| Formula | Symmetry | Case | Functional | Remark | E_f [eV/atom] |
|---|---|---|---|---|---|
| Rh₄Pd | Immm | - | DFT-r2SCAN | - | 0.05 |
| WSiC2 | R3m | - | DFT-PBEsol | - | 0.30 |
| La4PdPt3Si4 | C2 | - | AM05 | doubtful: it includes the strain energy of another functional's geometry | -1.07 |
| SrCoZnP | P4/nmm | - | DFT-HSE06 | doubtful: it includes the strain energy of another functional's geometry | -0.45 |
| SrAg2Zn2 | P4/nmm | - | DFT-r2SCAN | - | -0.20 |
| Y₂Pd₅PtSi | Cm | - | SOGGA11 | doubtful: it includes the strain energy of another functional's geometry | -0.95 |
| ScRh2Si | I4/mmm | - | PET-OMAD-S (machine-learned potential) | - | -1.00 |
| HfZrPt₂GaBi | I-4 | - | DFT-HSE06 | - | -1.04 |
| NbRuAl₂ | P4/mmm | - | mBEEF | doubtful: it includes the strain energy of another functional's geometry | -0.61 |
| PtTeSe₄ | C2/m | atomically thin sheet, 1 layer | r2SCAN+D3(BJ) | - | -0.06 |
| La3Y2LuO9 | P3m1 | - | DFT-HSE06 | - | -3.36 |
| InGaS2Se | Cmc21 | sheet, 1 layer | SCAN+rVV10 | doubtful: it includes the strain energy of another functional's geometry | -0.71 |